Q: What does r2SCAN give for Ga4PAsSb2 (Amm2)?
A: The harmonic average of the effective mass of holes over crystal directions is 0.082 m_e and the 50th-percentile optical transition energy is 3.764 eV.

Q: What does LDA give for Sn2Cd3SeTe4 (No. 107) (remark: doubtful: it includes the strain energy of another functional's geometry)?
A: The formation enthalpy is -0.3 eV atom⁻¹.